Computed values

r2SCAN+rVV10 shifted to the HSE06 gap predicts that K2TlUS4 in P2/m has a theoretical E_onset − Eg of 0.27 eV, an absorption threshold for vertical transitions at α = 10 μm⁻¹ of 2.72 eV, an absorption coefficient at 589 nm from direct transitions of 2.0 per μm and an ideal PCE at 0.5 μm absorber thickness (direct transitions only) of 20.8 %.